{"formula": "Bi₃Sc₃Zr₂", "sg": "P6₃/mcm, hexagonal", "xc": "r2SCAN+rVV10", "shear modulus G [GPa]": 41, "E-modulus [GPa]": 106}
{"formula": "Cr₂O₅Ti", "sg": "P-1, triclinic", "case": "elements: metals", "xc": "r2SCAN+U", "minimum site-exchange energy of two unlike atoms [eV]": 0.59}
{"formula": "PbPoO3", "sg": "P21/c", "xc": "r²SCAN", "shear modulus G [GPa]": 21, "E-modulus [GPa]": 55}
{"formula": "Cs₃Ni₂Se₄", "sg": "P-1, triclinic", "xc": "r²SCAN", "formation energy [eV atom⁻¹]": -0.89}
{"formula": "FeLi₃NiO₈Sc₃", "sg": "C222, orthorhombic", "xc": "r2SCAN+U", "net magnetic moment μ [μB/atom]": 0.00}
{"formula": "Se₂TeZn₃", "sg": "P3m1, trigonal", "xc": "r²SCAN", "net magnetic moment μ [μB/atom]": 0.00}
{"formula": "B₂C₂Sr(105) surface", "sg": "I4/mcm, tetragonal", "xc": "r²SCAN", "remark": "may be polar", "E_surf [J m⁻²]": 1.44}
{"formula": "Cs₂Li₂SSe", "sg": "Pmma, orthorhombic", "xc": "HSE06", "net magnetic moment μ [μB/atom]": 0.00}
{"formula": "O₆Ti₈Yb(101) surface", "sg": "P2/m, monoclinic", "xc": "r²SCAN", "E_surf [J m⁻²]": 1.46}
{"formula": "AlRu₇Ti₆(10-10) surface", "sg": "R-3, rhombohedral", "xc": "r²SCAN", "E_surf [J m⁻²]": 2.90}
{"formula": "Mo₇Se₈(100) surface", "sg": "P-1, triclinic", "xc": "r²SCAN", "r²SCAN adsorption energy E_ads of molecularly adsorbed NH₃ [eV]": -1.28}
{"formula": "O₃Sn₂Sr", "sg": "Pcca, orthorhombic", "xc": "HSE06", "computed energy gap [eV]": 2.77}